DFT results

We ran DFT-r2SCAN on the neutral arsenic vacancy (VAs) in zinc-blende aluminium arsenide (F-43m) (simulation box of 54 atoms) and found that its mean radial shift ⟨Δr⟩ of the defect's first neighbours (negative if inward) is -0.176 Å and its largest atomic shift in the host crystal is 0.176 Å.
When the neutral strontium vacancy (VSr) (14-fold site) in Ge2SbSr5 (Fmmm) (simulation box of 32 atoms) is calculated with DFT-r2SCAN, the mean radial shift ⟨Δr⟩ of the defect's first neighbours (negative if inward) is -0.086 Å and the largest atomic shift in the host crystal is 0.286 Å.
We ran DFT-r2SCAN on the neutral carbon vacancy (VC) (site 1 of 7) in hafnium zirconium carbide Hf4Zr3C7 (R3m) (simulation box of 42 atoms) and found that its mean radial shift ⟨Δr⟩ of the defect's first neighbours (negative if inward) is 0.111 Å and its largest atomic shift in the host crystal is 0.113 Å.
When a neutral copper-on-rhodium antisite (CuRh) in intermetallic RhCu2In (I-4m2) (simulation box of 32 atoms) is calculated with DFT-r2SCAN, the mean radial shift ⟨Δr⟩ of the defect's first neighbours (negative if inward) is -0.020 Å and the largest atomic shift in the host crystal is 0.041 Å.
We ran DFT-r2SCAN on the neutral germanium vacancy (VGe) (next to 2 Ge, 4 Sc and 3 Y) in yttrium scandium germanide YScGe2 (Pmc2_1) (simulation box of 32 atoms) and found that its mean radial shift ⟨Δr⟩ of the defect's first neighbours (negative if inward) is -0.020 Å and its largest atomic shift in the host crystal is 0.257 Å.
When the neutral carbon vacancy (VC) in CN2NbTi2 (I4/mmm) (simulation box of 30 atoms) is calculated with DFT-r2SCAN, the mean radial shift ⟨Δr⟩ of the defect's first neighbours (negative if inward) is 0.077 Å and the largest atomic shift in the host crystal is 0.125 Å.
When a neutral Pt vacancy (site 2 of 2) in MgScPt4Si2 (Amm2) (24-atom cell) is calculated with DFT-r2SCAN, the mean radial shift ⟨Δr⟩ of the defect's first neighbours (negative if inward) is 0.005 Å and the largest atomic shift in the host crystal is 0.160 Å.
When the neutral gallium vacancy (VGa) (site 1 of 3) in intermetallic Y2IrNi3Ga4 (P-4m2) (simulation box of 30 atoms) is calculated with DFT-PBEsol, the mean radial shift ⟨Δr⟩ of the defect's first neighbours (negative if inward) is -0.769 Å and the largest atomic shift in the host crystal is 0.770 Å.
We ran DFT-r2SCAN on a neutral Ta-on-W antisite in Ta2WTiC4 (Cmmm) (32-atom cell) and found that its mean radial shift ⟨Δr⟩ of the defect's first neighbours (negative if inward) is 0.002 Å and its largest atomic shift in the host crystal is 0.032 Å.
When the neutral palladium vacancy (VPd) (site 2 of 5) in intermetallic TiMnPd14 (P4/mmm) (simulation box of 32 atoms) is calculated with DFT-r2SCAN, the mean radial shift ⟨Δr⟩ of the defect's first neighbours (negative if inward) is -0.023 Å and the largest atomic shift in the host crystal is 0.031 Å.
When a neutral Si vacancy (next to 4 Ge) in Ge4Si3C3 (Cm) (30-atom cell) is calculated with DFT-r2SCAN (remark: doubtful: the cell's symmetry or starting geometry may have kept it from a lower structure), the mean radial shift ⟨Δr⟩ of the defect's first neighbours (negative if inward) is -0.355 Å and the largest atomic shift in the host crystal is 1.387 Å.
When a neutral titanium-on-hafnium antisite (TiHf) in ordered Hf0.5Ti0.5O2 (Pnc2) (simulation box of 24 atoms) is calculated with DFT-PBEsol, the mean radial shift ⟨Δr⟩ of the defect's first neighbours (negative if inward) is -0.083 Å and the largest atomic shift in the host crystal is 0.130 Å.
When a neutral iron-on-titanium antisite (FeTi) in intermetallic TiFe4In (F-43m) (simulation box of 24 atoms) is calculated with DFT-r2SCAN (remark: doubtful), the mean radial shift ⟨Δr⟩ of the defect's first neighbours (negative if inward) is -0.019 Å and the largest atomic shift in the host crystal is 0.040 Å.
When the neutral magnesium vacancy (VMg) in magnesium aluminum oxide MgAl4O7 (C2/c) (simulation box of 48 atoms) is calculated with DFT-HSE06, the mean radial shift ⟨Δr⟩ of the defect's first neighbours (negative if inward) is 0.129 Å and the largest atomic shift in the host crystal is 0.376 Å.
When the neutral niobium vacancy (VNb) in ordered Ta0.5Nb0.5W3 (Cmmm) (simulation box of 32 atoms) is calculated with DFT-r2SCAN, the mean radial shift ⟨Δr⟩ of the defect's first neighbours (negative if inward) is -0.048 Å and the largest atomic shift in the host crystal is 0.054 Å.
When the neutral aluminum vacancy (VAl) (12-fold site) in intermetallic CoAl3 (Cmcm) (simulation box of 24 atoms) is calculated with DFT-r2SCAN, the mean radial shift ⟨Δr⟩ of the defect's first neighbours (negative if inward) is -0.045 Å and the largest atomic shift in the host crystal is 0.221 Å.
When a neutral B vacancy in alpha-MoB2 (P6/mmm) (24-atom cell) is calculated with DFT-r2SCAN, the mean radial shift ⟨Δr⟩ of the defect's first neighbours (negative if inward) is -0.019 Å and the largest atomic shift in the host crystal is 0.099 Å.
We ran DFT-r2SCAN on a neutral gold-on-silver antisite (AuAg) (site 2 of 2) in intermetallic PdAu12Ag3 (P4/mmm) (simulation box of 32 atoms) and found that its mean radial shift ⟨Δr⟩ of the defect's first neighbours (negative if inward) is 0.004 Å and its largest atomic shift in the host crystal is 0.012 Å.
When a neutral Y vacancy (next to 1 Ga, 3 Se and 2 Te) in Y4GaTeSe2 (P2/m) (32-atom cell) is calculated with DFT-r2SCAN, the mean radial shift ⟨Δr⟩ of the defect's first neighbours (negative if inward) is -0.004 Å and the largest atomic shift in the host crystal is 0.199 Å.
When the neutral carbon vacancy (VC) in magnesium cobalt gallium carbide MgCo6GaC2 (Fm-3m) (simulation box of 40 atoms) is calculated with DFT-r2SCAN, the mean radial shift ⟨Δr⟩ of the defect's first neighbours (negative if inward) is -0.062 Å and the largest atomic shift in the host crystal is 0.062 Å.
We ran DFT-r2SCAN on a neutral zirconium-on-calcium antisite (ZrCa) in calcium yttrium zirconium phosphide CaY2ZrP4 (P2/m) (simulation box of 32 atoms) and found that its mean radial shift ⟨Δr⟩ of the defect's first neighbours (negative if inward) is -0.113 Å and its largest atomic shift in the host crystal is 0.126 Å.
When the neutral barium vacancy (VBa) in barium strontium indium arsenide Ba2SrIn2As4 (P-1) (simulation box of 36 atoms) is calculated with DFT-r2SCAN, the mean radial shift ⟨Δr⟩ of the defect's first neighbours (negative if inward) is 0.093 Å and the largest atomic shift in the host crystal is 0.246 Å.
When a neutral palladium-on-zirconium antisite (PdZr) in intermetallic Zr3Co2PdAl3 (P31m) (simulation box of 27 atoms) is calculated with DFT-r2SCAN, the mean radial shift ⟨Δr⟩ of the defect's first neighbours (negative if inward) is -0.075 Å and the largest atomic shift in the host crystal is 0.508 Å.
We ran DFT-r2SCAN on the neutral selenium vacancy (VSe) in ordered PbS0.25Se0.25Te0.5 (R-3m) (simulation box of 32 atoms) and found that its mean radial shift ⟨Δr⟩ of the defect's first neighbours (negative if inward) is -0.077 Å and its largest atomic shift in the host crystal is 0.097 Å.
We ran DFT-r2SCAN on the neutral platinum vacancy (VPt) in intermetallic Pt2CuAl (Pmmm) (simulation box of 32 atoms) and found that its mean radial shift ⟨Δr⟩ of the defect's first neighbours (negative if inward) is -0.051 Å and its largest atomic shift in the host crystal is 0.115 Å.
When the neutral tungsten vacancy (VW) in CaWO4 (calcium tungsten oxide) (C2/c) (simulation box of 24 atoms) is calculated with DFT-r2SCAN, the mean radial shift ⟨Δr⟩ of the defect's first neighbours (negative if inward) is 0.581 Å and the largest atomic shift in the host crystal is 1.069 Å.
When the neutral selenium vacancy (VSe) (site 3 of 4) in GaIn2SSe2 (P3m1) (simulation box of 36 atoms) is calculated with rVV10, the mean radial shift ⟨Δr⟩ of the defect's first neighbours (negative if inward) is 0.070 Å and the largest atomic shift in the host crystal is 0.981 Å.
We ran DFT-r2SCAN on the neutral tellurium vacancy (VTe) in yttrium bismuth telluride Y2BiTe (R-3m) (simulation box of 28 atoms) and found that its mean radial shift ⟨Δr⟩ of the defect's first neighbours (negative if inward) is -0.050 Å and its largest atomic shift in the host crystal is 0.056 Å.
When the neutral oxygen vacancy (VO) (site 3 of 3) in Eu2O6S (C2/c) (simulation box of 36 atoms) is calculated with DFT-PBEsol, the mean radial shift ⟨Δr⟩ of the defect's first neighbours (negative if inward) is 0.187 Å and the largest atomic shift in the host crystal is 0.399 Å.
We ran DFT-r2SCAN on a neutral hafnium-on-titanium antisite (HfTi) (next to 8 Ge and 4 Ti) in ordered Hf0.25Ti0.75Ge (Pmmm) (simulation box of 32 atoms) and found that its mean radial shift ⟨Δr⟩ of the defect's first neighbours (negative if inward) is 0.047 Å and its largest atomic shift in the host crystal is 0.077 Å.
We ran DFT-r2SCAN on a neutral Nb vacancy in Li3Ba2NbN4 (C2/c) (60-atom cell) (remark: doubtful: a label or description may not fit the structure that was computed) and found that its mean radial shift ⟨Δr⟩ of the defect's first neighbours (negative if inward) is 0.040 Å and its largest atomic shift in the host crystal is 2.510 Å.
We ran DFT-r2SCAN on the neutral silver vacancy (VAg) in intermetallic Ca3Pd2Ag (P4/mmm) (simulation box of 24 atoms) and found that its mean radial shift ⟨Δr⟩ of the defect's first neighbours (negative if inward) is -0.003 Å and its largest atomic shift in the host crystal is 0.028 Å.